Computed values

PBE+U gives Li3V2FeO6 (P-1, No. 2) a lattice constant a of 2.984 Å, a lattice constant b of 5.989 Å and a lattice constant c of 6.666 Å.

LAK gives Al2B3N3P2 (Cm, No. 8) (at 15 GPa) a calculated band gap of 1.06 eV.

PET-OMAD-S (machine-learned potential) gives an isolated sheet of MoW2Se6 (remark: without LO-TO splitting) a highest zone-center phonon frequency of 336 cm⁻¹.

PBE predicts that AgAlTe2 (I-42d) (-0.8% biaxial strain in the (001) plane) has a mean electron effective mass of 0.10 electron masses.

HSE06 gives VAlO3 (R-3) (-4.5% biaxial strain in the (0001) plane) a largest spin moment on one atom of 1.848 μB.

LDA gives IrPtS2Te2 (Cm, No. 8) (+0.75% biaxial strain in the (001) plane) a volume of 19.9 Å³ per atom.

Tersoff (force field) gives Ge3Si (P-4m2) (+2% uniaxial strain along [001]) an energy relative to the unstrained cell of 3.059 meV/atom and a uniaxial stress, positive in tension of 2.244 GPa.

MACE-MPA-0 (machine-learned potential) predicts that TiGeSiO6 (P2, No. 3) (-1% biaxial strain in the (001) plane) has a volume of 16.8 Å³ per atom.

RPBE gives KAgTe (P4/nmm, No. 129) (+1% uniaxial strain along [100]) a calculated band gap of 0.98 eV.

PBEsol predicts that SnPbSi2Ge4 (Fmm2, No. 42) (-1.5% biaxial strain in the (001) plane) has a density of states within about 0.2 eV of the Fermi level of 0.042 states/eV per atom, an energy relative to the unstrained cell of 3.934 meV/atom and a mean in-plane stress, positive in tension of -1.635 GPa.

EAM (force field) predicts that CuAl3 (C2/m, No. 12) (+1.2% uniaxial strain along [100]) has an energy relative to the unstrained cell of 1.159 meV/atom and a uniaxial stress, positive in tension of 2.185 GPa.

LDA predicts that Sn2C3Si3 (P3m1, No. 156) has a density of states within about 0.2 eV of the Fermi level of 0.204 states/eV per atom.

LDA gives WMoS2Te2 (P-6m2) (at 6 GPa) (remark: doubtful: the gap is so narrow that the bands may be crossed or inverted) a calculated band gap of 0.03 eV.

PBE+D3(BJ) predicts that HfPtS4 (P2/m, No. 10) (+1% biaxial strain in the (100) plane) has a lowest optical phonon at the zone centre (negative if imaginary) of -77.41 cm⁻¹.

PBEsol gives Ti2TaNi2PdGe3 (Amm2) (+0.75% biaxial strain in the (001) plane) a calculated band gap of 0.00 eV.

PET-MAD-S 1.6 (machine-learned potential) gives Zn8S5Se3 (P3m1, No. 156) (-2% biaxial strain in the (0001) plane) an energy relative to the unstrained cell of 7.615 meV/atom and a mean in-plane stress, positive in tension of -3.019 GPa.